Calculated properties

## tetragonal WFe2Ni (I-4m2), (100) surface plane, 5.4 Å film
r²SCAN results
work function Φ: 4.63 eV

## monoclinic FeAs4 (C2/m)
HSE12s results
calculated direct band gap: 0.731 eV

## monoclinic HfPt2S3Se3 (Cm), sheet, 1 layer
HSE06+D3 results
calculated direct band gap: 1.817 eV

## orthorhombic ordered In0.375Ga0.625P (Fmm2), Zn at the Ga position (site 1 of 4), 1 in 10
BEEF-vdW results
calculated largest eigenvalue gap in the neighborhood of the Fermi level: 0.918 eV
calculated E_LUMO − E_HOMO: 0.000 eV

## hexagonal BaGa (P63/mmc), neutral missing Ga atom, 24-atom cell, Ba-rich
PET-OMAD-S (machine-learned potential) results
formation energy: 0.06 eV

## monoclinic Ta3MoIr8Co4 (Cm)
GGA-PBEsol results
average DOS within approximately ±0.4 eV of the Fermi level: 0.630 states/eV per atom
mixing enthalpy with respect to Ama2 TaIr2Co and Ama2 MoIr2Co: -6.225 meV/atom

## hexagonal Na2AgAuTe2 (P-6m2)
r²SCAN results
E_f: -0.62 eV/atom

## AgSnBi (I4mm), (100) surface, 5.0 Å film
HISS results
work function Φ: 3.90 eV

## orthorhombic TiMoSi (Pnma), neutral Mo-on-Ti antisite, 24-atom cell
GGA-PBEsol results
average DOS within approximately ±0.4 eV of the Fermi level: 0.596 states/eV per atom

## hexagonal Sc2Ni3Zn (P63/mmc)
r²SCAN results
a: 4.997 Å
c lattice constant: 7.797 Å
mass per unit volume: 6.526 g/cm3
avg. NN distance r_NN: 2.564 Å
shortest nearest-neighbor distance: 2.443 Å

## orthorhombic RuAlGa (Fdd2)
WC results
remark: doubtful: it includes the strain energy of another functional's geometry
mixing enthalpy with respect to Fddd RuAl2 and Fddd RuGa2: -21.01 meV/atom

## KCeSe4 (P4/nbm), (100) surface, 12.5 Å film
r²SCAN results
magnetic moment per atom: 0.17 Bohr magnetons per atom

## tetragonal MnFeAl2 (I-4m2), (100) surface plane, 5.4 Å film
HISS results
magnetic moment per atom: 1.59 Bohr magnetons per atom

## orthorhombic In2GaBAs4 (Pmm2), neutral As-on-In antisite, 32-atom cell, from the pure elements
GGA-PBEsol results
formation energy: 1.38 eV

## Ga2Al (P4/mmm)
r²SCAN results
a: 2.944 Å
c lattice constant: 6.142 Å
mass per unit volume: 5.190 g/cm3
avg. NN distance r_NN: 2.601 Å
shortest nearest-neighbor distance: 2.523 Å

## orthorhombic HfNb3CN2 (Imm2)
GGA-PBEsol results
incompressibility: 268 GPa

## ZrRuAl (Cmcm), (100) surface, 4.1 Å film
r2SCAN+SOC results
calculated band gap E_g: 0.00 eV

## orthorhombic Hf5Ru6Sn (Immm), (001) surface plane, 20.4 Å film
r2SCAN+SOC results
remark: doubtful: it includes the strain energy of another functional's geometry
γ_surf: 2.76 J/m^2

## tetragonal SmCuSb2 (P4/nmm)
GGA-PBEsol results
calculated band gap E_g: 0.00 eV

## VPt2SSe5 (Cm)
r²SCAN results
remark: doubtful: it includes the strain energy of another functional's geometry
E_f: -0.56 eV/atom

## Sc2HfIr3 (P4/mmm)
PET-OMAD-S (machine-learned potential) results
atomic volume: 16.6 Å³/atom

## cubic plutonium monosulphide (Fm-3m), P at the S position, 1 in 16
LDA results
remark: doubtful: it includes the strain energy of another functional's geometry
substitution energy: 1.42 eV

## monoclinic Ag2HgGeTe2S2 (C2)
HSE results
remark: doubtful: it includes the strain energy of another functional's geometry
mixing enthalpy with respect to I-4 Ag2HgGeTe4 and I-4 Ag2HgGeS4: 27.75 meV/atom

## CaRhGa3 (I4mm), Li substituting for Ga (8-fold site), 1 in 15
r2SCAN+SOC results
remark: doubtful: it includes the strain energy of another functional's geometry
substitution energy: 0.53 eV

## orthorhombic Sr3SiO (Imma)
GGA-PBEsol results
incompressibility: 51 GPa

## rhombohedral MnFeIrAl (R3m), Zn at the Ir position, 1 in 8
GGA-PBEsol results
remark: doubtful
average DOS within approximately ±0.4 eV of the Fermi level: 0.681 states/eV per atom
spin polarization P close to the Fermi level: -0.07 %
total spin moment per cell: 1.433 Bohr magnetons
maximum local spin moment: 2.793 Bohr magnetons

## trigonal Sr3SSe2 (P-3m1), neutral Se-on-S antisite, 24-atom cell
HSE results
average outward displacement of the defect's nearest neighbors: 0.042 Å
largest atomic shift in the host crystal: 0.043 Å

## Te2As2Se (R-3m), sheet, 3 layers
r2SCAN+D3(BJ) results
ionization energy: 4.86 eV

## monoclinic ordered In0.6Al0.4P0.2Sb0.8 (Cm), (010) surface plane, 6.6 Å film
GGA-PBEsol results
remark: doubtful: the gap is so narrow that the bands may be crossed or inverted
calculated band gap E_g: 0.12 eV

## tetragonal Hf4NbN5 (I4/m), neutral missing N atom (next to 5 Hf and 1 Nb), 30-atom cell
GGA-PBEsol results
average DOS within approximately ±0.4 eV of the Fermi level: 0.314 states/eV per atom

## rhombohedral Zr2Ti2NbN5 (R-3m), Sn at the Nb position, 1 in 4
r²SCAN results
substitution energy: 5.19 eV

## Cs2Y2S3Te (P3m1), (11-20) surface, 4.1 Å film
r²SCAN results
γ_surf: 0.34 J/m^2